## Ru in P6_3/mmc, free-standing wire, 0.62 nm across and running along [2-1-10],, periodic cell of 6 atoms, current parallel to the wire, at 300 K
DFT-r2SCAN results
remark: not checked against measurements; magnetic here, unlike the bulk, perhaps spuriously; functionals differ widely on its moments
ballistic conductance: 3.91 G₀
ballistic conductance per cross-sectional area: 1.01 ×10¹⁵ S/m²
ratio to the bulk's ballistic conductance per area: 0.693
ratio to the bulk's conductivity (at the same constant relaxation time): 0.359
share of the ballistic conductance in the majority spin channel: 37 %

## AlNi in Pm-3m, free-standing wire, 2.14 nm across and running along [100],, periodic Al44Ni44 cell of 88 atoms, current parallel to the wire, at 300 K
PBEsol on rescaled r2SCAN geometries results
remark: not checked against measurements; the k-mesh may miscount a channel
ballistic conductance (Fermi level shifted by -0.2 eV): 39.3 G₀
ballistic conductance (Fermi level shifted by -0.1 eV): 42.6 G₀
ballistic conductance (Fermi level shifted by +0.1 eV): 39.7 G₀
ballistic conductance (Fermi level shifted by +0.2 eV): 39.1 G₀

## MoSi2 in I4/mmm, free-standing 1.65 nm diameter [110] nanowire, 72 atoms per repeat, as Mo24Si48, 300 K, current along the wire
RPBE on rescaled r2SCAN geometries results
remark: not checked against measurements; the k-mesh may miscount a channel
ballistic conductance: 4.38 G₀
ballistic conductance per cross-sectional area: 0.157 ×10¹⁵ S/m²
ratio to the bulk's ballistic conductance per area: 1.36
ratio to the bulk's conductivity (at the same constant relaxation time): 0.371

## AlCo in Pm-3m, free-standing wire, 0.93 nm across and running along [110],, periodic Al12Co12 cell of 24 atoms, current parallel to the wire, at 300 K
RPBE on rescaled PBEsol geometries results
remark: not checked against measurements
ballistic conductance (Fermi level shifted by -0.2 eV): 5.91 G₀
ballistic conductance (Fermi level shifted by -0.1 eV): 5.39 G₀
ballistic conductance (Fermi level shifted by +0.1 eV): 5.60 G₀
ballistic conductance (Fermi level shifted by +0.2 eV): 5.51 G₀